DFT results

With r2SCAN + spin-orbit coupling, we obtain for Co8Pd (space group I4/mmm) a m_orb(Pd) for M ∥ c of 0.027 μB and a Pd orbital magnetic moment (spin quantization axis along a) of 0.028 μB. With r2SCAN with HSE06 band edges, we obtain for As(Ge) in Ge(SeO3)2 (space group P21/c, no. 14) (under the most favorable growth conditions for the defect) a formation energy with the Fermi level at midgap of 0.38 eV. Calculations on Cr3Ni13 (space group Amm2, no. 38) with r²SCAN yield a volume per atom of 11.0 Å3/atom. Calculations on 193Ir Mössbauer spectroscopy of Mg4IrBi (space group C2/c, no. 15) with r²SCAN yield a quadrupole splitting ΔEQ of Ir of -6.69 mm/s, a principal EFG component Vzz at the Ir site of -43.4 ×10²¹ V/m² and an electric field gradient asymmetry η at the iridium nucleus of 0.08. Calculations on Zr2PdAu (space group Pmc21, no. 26) with r²SCAN yield a principal EFG component Vzz at the Au site of 25.9 ×10²¹ V/m² and an electric field gradient asymmetry η at the gold nucleus of 0.10. Calculations on MgMnZrS4 (space group Imma) with r2SCAN + spin-orbit coupling yield a magnetic anisotropy energy density of 0.0017 MJ/m³ and a magnetocrystalline anisotropy energy of 0.0016 meV per magnetic atom. Calculations on Cd(Na) in Na3Cd2AsO6 (space group C2/m, no. 12) (2a site (0, 0, 0), most favorable growth conditions for the defect) with r2SCAN with HSE06 band edges (remark: further charges may be stable) yield a formation energy with the Fermi level at midgap of -0.69 eV. With HSE, we obtain for B(C) in 6H-carborundum (space group P63mc, no. 186) (on the 2b lattice site, (x, y, z) = (1/3, 2/3, 0.04)) an E(−1/0) - E_VBM of 0.74 eV and an E_CBM - E(−1/0) of 2.18 eV. Experiment gives SiC (6H, P63mc) a defect level above the valence band of 0.35 eV (for B, acceptor) and a defect level above the valence band of 390 meV (for B, 300 K, acceptor). Calculations on CsRb2OsO4 (space group I-4m2) with r²SCAN yield a principal EFG component Vzz at the Os site of 64.5 ×10²¹ V/m² and an electric field gradient asymmetry η at the osmium nucleus of 0.40. Calculations on O(N) in Zr3N4 (trizirconium tetranitride) (space group Pnma, no. 62) (4c site at fractional coordinates (0.01, 0.25, 0.77), chemical potentials from the compound's predicted decomposition products) with r2SCAN with HSE06 band edges (remark: further charges may be stable) yield a formation energy in the 0 charge state with the Fermi level at the valence band maximum of 0.54 eV. Calculations on Na2CoAuH6 (space group P-3m1, no. 164) with r²SCAN yield a principal EFG component Vzz at the Au site of -48.8 ×10²¹ V/m², an electric field gradient asymmetry η at the gold nucleus of 0.00, a magnitude of e²qQ/h at the Au site of 645 MHz and a highest ν_NQR(Au) of 323 MHz. Calculations on NaPb2IrO6 (space group R3, no. 146) with r²SCAN yield a magnitude of e²qQ/h at the Ir site of 85.7 MHz and a highest ν_NQR(Ir) of 42.9 MHz.